1. Pd4Au5 in I4/mmm: EAM (force field) (remark: without LO-TO splitting) top zone-centre optical mode 157 1/cm
2. BaZn3P3 in Pm-3n, neutral P vacancy, 28-atom cell: r²SCAN average outward displacement of the defect's nearest neighbors -0.273 Å, maximum change in position of a host atom 0.287 Å
3. ZrPt5Sb in P4/mmm, Sc substituting for Zr, 1 in 4: mBEEF (remark: doubtful: it includes the strain energy of another functional's geometry) substitution energy -0.28 eV
4. ordered LaAs0.5Sb0.5(110) surface in P4/mmm, thickness t = 18.9 Å: PBEsol DOS within ~0.2 eV of EF 0.097 states/eV per atom
5. HfCu4Zn4(100) surface in I4/mmm, thickness t = 8.4 Å: HSE06 E_vac − EF 4.41 eV
6. Fe2Pd8Au, film, in (001) orientation,, thickness t ≈ 12 Å (ordered-cell indices), Cu substitution at the outermost Pd sites: HSE12s DOS within ~0.2 eV of EF 0.269 states/eV per atom, spin polarization near EF -25.30 %, largest single-site spin moment (m_max) 4.002 Bohr magnetons
7. GaAl3N4 in P-4m2, Hg substituting for Al (site 2 of 2), 1 in 24: r²SCAN a-axis length 3.138 Å, lattice parameter c 8.795 Å, average distance from the dopant site to its 4 nearest neighbors 2.193 Å, relative variation of the volume per atom 1.533 %
8. AgAlS2 (silver aluminum sulfide) in P3m1, Bi replacing Al, 1/9 substitution: r²SCAN a-axis length 3.588 Å, lattice parameter c 6.829 Å, average distance from the dopant site to its 6 nearest neighbors 2.734 Å, relative variation of the volume per atom 3.726 %
9. Rb2AgRhCl6, film, in (10-10) orientation,, thickness t ≈ 12 Å (ordered-cell indices), K substitution at the outermost Rb sites: HSE06 calculated energy gap 2.95 eV
10. ordered Mg3In0.5Al0.5 in P4/mmm, neutral vacancy on the In sublattice, 32-atom cell, chemical potentials of the pure elements: r²SCAN+rVV10 (remark: doubtful: it includes the strain energy of another functional's geometry) formation energy 1.39 eV
11. Cs2SrPb2Se4 in C2/m, (100) surface, 8.3 Å film: r²SCAN electron affinity 2.67 eV
12. Sr2V2O7 (strontium pyrovanadate), film, in (110) orientation,, thickness t ≈ 12 Å (ordered-cell indices), S substitution at the outermost O sites: r²SCAN electron affinity 4.03 eV
13. TmIr2 in Fd-3m, neutral Tm vacancy, 24-atom cell: PBEsol DOS within ~0.4 eV of EF 2.699 states/eV per atom, spin polarization near EF -68.85 %, net spin magnetization integrated over the cell 12.15 Bohr magnetons, largest single-site spin moment (m_max) 1.508 Bohr magnetons
14. Hf2ZnC in P63/mmc: LDA calculated energy gap 0.00 eV
15. Sc2BiSe(10-10) surface in R-3m, thickness t = 6.9 Å: vdW-DF3-opt1 DOS within ~0.2 eV of EF 0.756 states/eV per atom
16. Pt5CdP in P4/mmm: r²SCAN+D3(BJ)-ATM DOS within ~0.4 eV of EF 0.404 states/eV per atom